GGA-PBEsol run on LiAuCl₂ (space group R-3m, rhombohedral) finished: energy of formation = -1.02 eV per atom
GGA-PBEsol run on orthorhombic strontium molybdate(IV), under uniaxial strain of +0.75% in the [001] direction finished: volume = 12.4 Å³ per atom